First-principles data

LaNi4P12 (Im-3)
functional: r²SCAN
ε2^inter(0.5 eV): 86
ε2^inter(0.75 eV): 54
ε2^inter(1 eV): 29
ε2^inter(1.25 eV): 26
ε2^inter(1.5 eV): 25
ε2^inter(2 eV): 21

RbAgO2 (Cmcm)
functional: r²SCAN
shortest Ag–O distance: 2.00 angstrom
shortest Rb–O distance: 2.81 angstrom

Ni4PtGa3 (Pmma)
functional: r²SCAN
C_abs/V of a small sphere in water (400–700 nm): 21 μm²/μm³
C_abs/V of a small sphere in water (700–1350 nm): 4.7 μm²/μm³

La4BiSbS2 (P2/m)
functional: r2SCAN+rVV10
C_abs/V of a small sphere in water (400–700 nm): 13 μm²/μm³
C_abs/V of a small sphere in water (700–1350 nm): 12 μm²/μm³

Sr2CdPuO6 (P21/c)
functional: r²SCAN
computed band gap: 0.83 eV

Ti2NiIr2CuAl2 (P-4m2), 193Ir Mössbauer spectrum
functional: r²SCAN
mean isomer shift δ with respect to metallic iridium: 1.43 mm/s

CaAg4In6 (I-42m)
functional: r²SCAN
ρλ along the worst axis: 21.8 ×10⁻¹⁶ Ω m²

Hf2VAuN (P4/mmm)
functional: r²SCAN
V quadrupolar coupling magnitude: 10.6 MHz
frequency of the uppermost V NQR line: 2.28 MHz
Vzz(N): 0.24 ×10²¹ V/m²
EFG asymmetry (N): 0.00
N quadrupolar coupling magnitude: 0.118 MHz
frequency of the uppermost N NQR line: 0.088 MHz

YbAu2Si2 (I4/mmm)
functional: r²SCAN
real permittivity ε′ at 633 nm: 2.9
imaginary permittivity ε″ at 633 nm: 12

Ca3AuGa3 (C2/m)
functional: r²SCAN
gold 5d occupation number per atom: 9.6
occupied Au 5d band centre relative to EF: -4.91 eV
gallium 4s occupation number per atom: 1.4
occupied Ga 4s band centre relative to EF: -6.06 eV
gallium 4p occupation number per atom: 2.9
occupied Ga 4p band centre relative to EF: -1.88 eV

Ca3Pd8Sb (R3m)
functional: r²SCAN
computed band gap: 0.00 eV

Cs2KZnF6 (Fm-3m)
functional: r²SCAN
volume magnetization μ0M: 0.064 T
spin polarization at EF: -100 %